Calculated properties

compound  symmetry  system  method  result
HCl  #107  2 GPa  HSE06@PBE  calculated band gap 6.27 eV
Zn4SeS3  P-43m  at 15 GPa  rSCAN  volume 17.5 Å³/atom
chalcopyrite InAgSe2  -  (001) biaxial strain, ε = -1%  DFT (PBEsol)  lowest optical phonon at the zone centre (negative if imaginary) 25.51 cm⁻¹
InGaAsSb  #25  -  DFT (PBE)  lowest optical phonon at the zone centre (negative if imaginary) 48.96 cm⁻¹